* RbAlF$_3$ [No. 225]: HSE06 hybrid DFT calculated band gap 4.69 eV
* NaBa2NbO4(O2) [Imm2]: r2SCAN meta-GGA calculated band gap 3.35 eV
* TlCl [No. 194]: r2SCAN+rVV10 calculated band gap 2.33 eV; vs observed: TlCl (CsCl structure, Pm-3m): band gap 3.25 eV (4.2 K, indirect, X6+ to R6-)
* gamma-MnS [P63mc]: HSE06 hybrid DFT calculated band gap 3.88 eV
* Cs$_2$Hg$_3$Te$_4$ [No. 72]: an optimally tuned hybrid with spin-orbit coupling calculated band gap 2.07 eV
* LiMg2AgC6 [P1]: HSE06 hybrid DFT calculated band gap 3.33 eV
* Tl3AsSe3 [R3m]: HSE06 hybrid DFT calculated band gap 1.02 eV; vs observed: band gap 1.3 eV
* Cs$_5$InTe$_4$ [No. 82]: HSE06 hybrid DFT calculated band gap 2.26 eV
* KVNiAs$_2$ [No. 119]: DFT (PBE) calculated band gap 0.00 eV
* RbCuF4 [P42/m]: PBE0 calculated band gap 5.22 eV
* Li$_2$MgSiO$_4$ [No. 13]: r2SCAN meta-GGA calculated band gap 6.88 eV
* K35F39 [P2/m]: r2SCAN+rVV10 calculated band gap 1.88 eV
* Mg$_3$SnP$_2$Te$_2$ [No. 115]: HSE06 hybrid DFT calculated band gap 1.54 eV
* Ra$_2$PtUO$_6$ [No. 87]: HSE06 hybrid DFT calculated band gap 2.27 eV
* Rb$_2$PtP$_2$ [No. 63]: HSE06 hybrid DFT calculated band gap 1.61 eV
* Cs$_3$TeI [No. 148]: DFT (PBE) calculated band gap 1.55 eV